DFT results

We ran r²SCAN on cubic Fr$_2$B$_{12}$H$_{12}$ (space group Fm$\bar{3}$, cubic) and found that its E$_f$ is -0.41 eV atom⁻¹. When tetragonal MoTl$_2$Br$_6$ (space group I4/m, tetragonal) is calculated with r²SCAN+U+rVV10, the E$_f$ is -0.84 eV atom⁻¹. When Sr2PdRhO6 (space group C2/m) is calculated with r²SCAN, the E$_f$ is -1.70 eV atom⁻¹. When tetragonal InPt$_4$Pd$_3$ (space group I4/mmm, tetragonal) is calculated with r²SCAN, the E$_f$ is -0.25 eV atom⁻¹.